With DFT (PBEsol), we obtain for a (0001) slab of 4H-Ag (11.7 Å film) an average distance from each atom to its closest neighbor of 2.860 Å, a slab thickness between the outermost nuclei of 9.327 Å and a min. internuclear distance of 2.859 Å.
With r2SCAN meta-GGA, we obtain for a (0 0 1) slab of alpha-Bi2Pd (C2/m, no. 12) (5.6 Å film) a DOS within ~0.2 eV of E_F of 0.528 states/eV per atom.